{"formula": "gaseous B(CF3)3⁺", "case": "doublet, rearranged, cation of: tris(trifluoromethyl)borane", "xc": "ωB97X-D3(BJ)", "remark": "the ion is at best metastable", "shortest B–C interatomic distance [angstrom]": 1.627}
{"formula": "TaC", "sg": "Fm-3m", "case": "B migration by the interstitial mechanism, at the highest saddle for diffusion in three dimensions, B next to 2 C", "xc": "r²SCAN", "shortest B-C interatomic distance [angstrom]": 1.49, "shortest distance from B to any C site of the undistorted host lattice [angstrom]": 1.58, "B hop length [angstrom]": 1.87}